{"formula": "GaN (wurtzite), Mg content 8.33% and Ti content 8.33% of cation sites", "case": "(0001) film, equibiaxial strain +2%, one SQS realization, cell contents Ga40Mg4Ti4N48", "xc": "DFT-LDA", "remark": "not checked against measurements", "lattice parameter a [Å]": 3.243, "c-axis lattice parameter [Å]": 5.071}